Calculations on the (100) facet of tetragonal Ag1 Tb1 Te2 (P$\bar{4}$2$_{1}$m) (6.9 Å thick film) with HSE06 (remark: not the ground state) yield an E$_{vac}$ − E$_{VBM}$ of 5.79 eV.